DFT results

MgPb₂TeO₈ [Cmmm, no. 65] by r²SCAN → m_e* along c 0.19 m_0, conduction-band effective mass along b 0.20 m_0, m_e* along a 0.21 m_0
manganese chromium telluride (Mn₂CrTe₄) [Imma, no. 74] by r2SCAN+rVV10 → density of states at the Fermi level 0.33 per eV per atom